| crystal | symmetry | system | theory | remark | net magnetic moment of the simulation cell (spin only) [Bohr magnetons] | largest atomic spin magnetic moment [Bohr magnetons] |
|---|---|---|---|---|---|---|
| ZnTe | No. 181 | Zr(Zn), 1 in 12 | PBEsol | doubtful: the moment doesn't fit the electron count, so bands are partly filled on this k-mesh | 0.997 | 0.493 |
| MnSn4Te5 | No. 79 | Va(Te)^0 (next to 2 Mn and 4 Sn), 30-atom cell | LDA | not the ground state; doubtful: the moment doesn't fit the electron count, so bands are partly filled on this k-mesh | 13.82 | 4.596 |